Computed values

r2SCAN shifted to the HSE06 gap predicts that LiTlP2O7 [P21] has an energy at which direct absorption first reaches 1 per micrometre of 4.78 eV, a computed excess of the optical onset over the energy gap of 0.52 eV, an energy at which direct absorption first reaches 10 per micrometre of 5.11 eV, a direct-transition absorption coefficient α(589 nm) of 0.00 per μm and a maximum theoretical PV efficiency for a 0.5-micrometer-thick absorber (direct absorption only) of 0.0 %. DFT (r2SCAN) gives ZnSeO4·H2O [#15] an electron m* at 15° relative to the a axis of 0.46 mₑ, an electron effective mass along b of 0.47 mₑ and a m_e* at 15° from the ab-plane normal of 0.53 mₑ. DFT (r2SCAN) predicts that La2RuAuIn [#11] has a hyperbolic bandwidth of 0.00 eV and an average interband ε₂ between 800 and 2500 nm of 39. DFT (r2SCAN) gives La6MnSn2S14 [#143] an occupied Sn 5s band center relative to the valence band maximum of -8.86 eV, an occupation n_5p per Sn atom of 2.0, an occupation n_3p per S atom of 4.7 and an occupied S 3p band center relative to the valence band maximum of -2.48 eV.